DFT results

Task: estimate the r²SCAN result for an O atom (bonded to 1 In, 1 Ga and 1 Zn; 2.90 Å from the defect) at interstitial H (charge -1; as H on metal; nearest metals Zn at 1.6 Å, Zn at 1.7 Å, In at 3.3 Å, Zn at 3.4 Å and Zn at 3.4 Å) in low-density a-InGaZnO4 (ρ = 5.24 g/cm³) (remark: such values missed their lab check; a learned potential made the glass; usually not the lowest form at this charge).
Answer: quadrupole coupling C_Q of ¹⁷O 5.30 MHz and field-gradient asymmetry η 0.42

Task: estimate the transition-state theory on optB88-vdW//r2SCAN+rVV10 result for the reaction BuSH → SBu* + H* (by S-H scission, opening one of the surface's Si-O bonds; BuSH = butanethiol) on dehydrated amorphous SiO2 with 1.4 free OH groups per nm² and strained, exposed Si atoms (A = 1.45 nm², P = 10 Pa) (remark: r2SCAN+rVV10 missed its lab check on sticking probabilities; one patch of a glass that a learned potential made; the slab has a lower form).
Answer: Arrhenius activation energy of the reaction from the adsorbed state (250 °C) 0.41 eV, log10 of the rate constant of the reaction from the adsorbed state in s⁻¹ (250 °C) 9.0, log10 of the reverse rate constant in s⁻¹ (250 °C) 2.3 and log10 of the forward rate per site in s⁻¹, ignoring the reverse reaction (250 °C) 4.4